1. tetragonal YVSn (#129): DFT-r2SCAN permittivity at 633 nm (ε1) 2.9, permittivity at 633 nm (ε2) 13
2. ScTiNi (Pnma): DFT-r2SCAN permittivity at 633 nm (ε1) 3.1, permittivity at 633 nm (ε2) 17
3. La2ScRhPd2Sn3 (Amm2): DFT-r2SCAN permittivity at 633 nm (ε1) 7.4, permittivity at 633 nm (ε2) 20
4. cubic ScCu4Zn (#216): DFT-r2SCAN permittivity at 633 nm (ε1) -11, permittivity at 633 nm (ε2) 21
5. monoclinic Ba2IrZn2 (#12): DFT-r2SCAN permittivity at 633 nm (ε1) 1.2, permittivity at 633 nm (ε2) 15
6. orthorhombic MgPt6Zn5 (#71): DFT-r2SCAN permittivity at 633 nm (ε1) -6.0, permittivity at 633 nm (ε2) 15
7. tetragonal Hf2Ru5GaSi2 (#127): DFT-r2SCAN permittivity at 633 nm (ε1) 14, permittivity at 633 nm (ε2) 20
8. monoclinic La2Ir2In (#15): DFT-r2SCAN permittivity at 633 nm (ε1) 2.0, permittivity at 633 nm (ε2) 19
9. D03 Fe3Ge: DFT-r2SCAN permittivity at 633 nm (ε1) -5.7, permittivity at 633 nm (ε2) 25
10. cubic Ba2AgBiO6 (#225): DFT-r2SCAN permittivity at 633 nm (ε1) -0.56, permittivity at 633 nm (ε2) 6.5
11. tetragonal MoNi9Si2 (#123): DFT-r2SCAN permittivity at 633 nm (ε1) -9.1, permittivity at 633 nm (ε2) 33
12. monoclinic Au3Zn2Sn2 (#12): DFT-r2SCAN permittivity at 633 nm (ε1) -16, permittivity at 633 nm (ε2) 18
13. orthorhombic ScSn (#63): DFT-r2SCAN permittivity at 633 nm (ε1) 3.7, permittivity at 633 nm (ε2) 15
14. monoclinic CoNi2Ir (#10): DFT-r2SCAN permittivity at 633 nm (ε1) -13, permittivity at 633 nm (ε2) 28
15. hexagonal SrRh6P4 (#187): DFT-r2SCAN permittivity at 633 nm (ε1) 7.1, permittivity at 633 nm (ε2) 22
16. rhombohedral BaZn3Sn3 (#166): DFT-r2SCAN permittivity at 633 nm (ε1) 5.1, permittivity at 633 nm (ε2) 21
17. CeOs2B2 (Fddd): DFT-r2SCAN permittivity at 633 nm (ε1) 5.6, permittivity at 633 nm (ε2) 22
18. rhombohedral La2Pt6SnB (#166): DFT-r2SCAN permittivity at 633 nm (ε1) -1.1, permittivity at 633 nm (ε2) 26
19. tetragonal La2Pt4Sn3Sb (#115): DFT-r2SCAN permittivity at 633 nm (ε1) -3.8, permittivity at 633 nm (ε2) 17
20. BaZnAl (P-6m2): DFT-r2SCAN permittivity at 633 nm (ε1) -6.4, permittivity at 633 nm (ε2) 6.7
21. tetragonal TaNi6Zn (#123): DFT-r2SCAN permittivity at 633 nm (ε1) -13, permittivity at 633 nm (ε2) 42
22. hexagonal YbRu3B2 (#191): DFT-r2SCAN permittivity at 633 nm (ε1) -1.3, permittivity at 633 nm (ε2) 13
23. tetragonal FeNi2Rh (#139): DFT-r2SCAN permittivity at 633 nm (ε1) -7.1, permittivity at 633 nm (ε2) 35
24. tetragonal Pt7InSb2 (#139): DFT-r2SCAN permittivity at 633 nm (ε1) -8.9, permittivity at 633 nm (ε2) 23
25. cubic Nd3Se4 (#220): r²SCAN+rVV10 permittivity at 633 nm (ε1) 5.3, permittivity at 633 nm (ε2) 2.8
26. monoclinic La3IrAu2 (#12): DFT-r2SCAN permittivity at 633 nm (ε1) -17, permittivity at 633 nm (ε2) 13
27. tetragonal Nb14MoPd (#123): DFT-r2SCAN permittivity at 633 nm (ε1) -12, permittivity at 633 nm (ε2) 28
28. orthorhombic Ag5Al3 (#25): DFT-r2SCAN permittivity at 633 nm (ε1) -22, permittivity at 633 nm (ε2) 16
29. orthorhombic IrInSn3 (#51): DFT-r2SCAN permittivity at 633 nm (ε1) 0.29, permittivity at 633 nm (ε2) 23
30. Mg3VIr4 (P4/mmm): DFT-r2SCAN permittivity at 633 nm (ε1) 9.2, permittivity at 633 nm (ε2) 28
31. orthorhombic NiCuGa6 (#65): DFT-r2SCAN permittivity at 633 nm (ε1) -6.4, permittivity at 633 nm (ε2) 36
32. hexagonal ZrRu6P4 (#187): DFT-r2SCAN permittivity at 633 nm (ε1) 9.6, permittivity at 633 nm (ε2) 26